Simulation summary

We ran HSE06 on CuAu-ordered InCuS2 [No. 115] and found that its strong-absorption onset (α = 10 μm⁻¹) is 2.785 eV, its optical reflectivity at a wavelength of 589 nm is 20.72 %, its index of refraction at 589 nm is 2.655, its extinction coefficient κ (λ = 589 nm) is 0.187, its index of refraction at 193 nm is 2.402 and its extinction coefficient κ (λ = 193 nm) is 1.413. When InCuS2 (chalcopyrite, I-42d) is measured, the refractive index is 2.6.